{"formula": "tetragonal Ba₂S₃", "sg": "No. 109", "xc": "r²SCAN+rVV10", "calculated bandgap [eV]": 1.80}